Hf2S in P6_3/mmc, no. 194, C_S, 1 out of 8 / r2SCAN / substitution energy 2.39 eV
ZrZnInAl in Pmmm, no. 47, neutral In_Al, supercell of 32 atoms / r2SCAN / density of states within about 0.4 eV of the Fermi energy 0.255 states/eV per atom
Y2SbTe in R-3m, no. 166, neutral V_Sb, supercell size: 28 atoms, reference: pure elements / MS-B86bl (remark: doubtful: it includes the strain energy of another functional's geometry) / E_form 3.39 eV
MgTiNi in P4/nmm, no. 129 / PBEsol / cell volume per atom 15.4 Å³/atom
ZrTiTe3 (010) in P2_1/m, no. 11, film thickness 5.7 Å / vdW-DF3-opt2 / density of states within about 0.2 eV of the Fermi energy 0.641 states/eV per atom
ordered In0.5Ga0.5As0.5Sb0.5 in P3m1, no. 156, Cd_In, 1 out of 9 / PET-OMAD-S (machine-learned potential) / substitution energy 0.41 eV
Rh6CoPt2 (100) in C2/m, no. 12, film thickness 5.4 Å / PBEsol / work function 4.93 eV
Ti5Pd3 in P4/mmm, (110) surface, 10.2 Å film / PBEsol / work function 4.09 eV
MgCoNi2N in P4/mmm, no. 123, neutral V_N, supercell of 30 atoms / r2SCAN / density of states within about 0.4 eV of the Fermi energy 0.470 states/eV per atom / near-EF spin polarization -41.79 % / net spin magnetic moment per cell 10.85 μ_B / highest spin moment of any atom 1.643 μ_B
ScAuIn in P-62m, neutral Au vacancy (next to 3 In and 6 Sc), 27-atom cell, from the pure elements / r2SCAN / E_form 2.31 eV
ordered Zr0.8Ti0.2N (110) in I4/m, no. 87, film thickness 5.0 Å / HSE06 / computed Eg 0.00 eV
TiIrZnGa (110) in F-43m, no. 216, film thickness 12.9 Å / MS-PBEl / work function 4.39 eV
Li4NpO5 in I4/m, no. 87 / PBEsol / cell volume per atom 9.7 Å³/atom
LaY4Al5 in P4/mmm, no. 123 / r2SCAN / cell volume per atom 24.2 Å³/atom
BiSeI (010) in Pnma, no. 62, film thickness 4.2 Å / PBEsol / ionization potential (IP) 6.06 eV [observed: BiSeI (Pnma): ionisation energy 6.3 eV (approximate; BiOI contamination observed on sample surface)]
Al2BP3 (100) in Imm2, no. 44, film thickness 3.6 Å / HSE06 / CBM depth below vacuum 3.65 eV
In2Al in C2/c, (001) surface, 11.1 Å film / PBEsol+D3(BJ) (remark: doubtful: it includes the strain energy of another functional's geometry) / E_surf 0.93 J/m^2
ordered SrMg0.8Zn0.2 in P4/mmm, no. 123 / r²SCAN+SOC / density of states within about 0.4 eV of the Fermi energy 0.817 states/eV per atom
Ba2MgAl7 in P-4m2, no. 115, neutral V_Al (site 3 of 5), supercell size: 30 atoms, reference: pure elements / r2SCAN / E_form 1.18 eV
Ca2Zn7Al in P-4m2, no. 115, Ta_Ca, 1 out of 8 / r2SCAN / a-axis length 4.038 Å / unit cell dimension c 11.08 Å / mean dopant–neighbour distance over the 16 closest atoms 3.201 Å / ΔV_atom/V_atom -2.937 %
Zr4AlAs in P4/mcc, no. 124, neutral N_i, supercell size: 24 atoms, reference: pure elements / HSE06 (remark: doubtful: it includes the strain energy of another functional's geometry) / E_form -1.70 eV
Sc8C4N in R-3m, no. 166 / MACE-MPA-0 (machine-learned potential) / second-order elastic constant C44 61.19 GPa / polycrystalline Poisson's ratio ν (Hill average) 0.248
FeNb2O6 (010) in C2/m, no. 12, film thickness 3.7 Å / r²SCAN+rVV10 / E_surf 0.92 J/m^2
NbCuAl (100) in I4mm, no. 107, film thickness 5.7 Å / HSE06 / work function 3.76 eV
Y6Ga2Al in P-62m, no. 189 / r²SCAN+SOC / density of states within about 0.2 eV of the Fermi energy 1.266 states/eV per atom
MnCo3Al2 (101) in P4/mmm, no. 123, film thickness 10.7 Å / PBEsol / work function 4.25 eV
Ga3Al3P2As4 in Pm, no. 6 / GFN1-xTB (tight binding) / G_VRH 31.62 GPa / aggregate Young's modulus Y (VRH) 81.56 GPa / polycrystalline Poisson's ratio ν (Hill average) 0.289 / theoretical Vickers hardness (Hv, empirical model) 4.775 GPa
La2Ni3Pd2Au2 in Fmm2, no. 42 / LDA (remark: doubtful: it includes the strain energy of another functional's geometry) / excess enthalpy over a mechanical mixture of Fmmm La2Ni3Pd4 and Fmmm La2Ni3Au4 -20.70 meV/atom
MgHfZrPd (110) in P4mm, no. 99, film thickness 13.8 Å / HISS / work function 3.91 eV
IrGa2 (10-10) in P-62m, no. 189, film thickness 12.3 Å / HISS / computed Eg 0.00 eV
Cr2C in R-3m, (11-20) surface, 4.1 Å film / HSE03 / computed Eg 0.00 eV
HfZr2NbN4 in P4/mmm, no. 123, Bi_Zr, 1 out of 8 / optB88-vdW (remark: doubtful: it includes the strain energy of another functional's geometry) / substitution energy 8.20 eV